| compound | space group | functional | remark | alloy formation enthalpy from the C2/m parent compounds K3ScF6 and K3ScH6 [meV per atom] |
|---|---|---|---|---|
| K3ScH4F2 | P-1 | GGA-PBEsol | doubtful: the cell and its end members may not have kept one structure | -2.559 |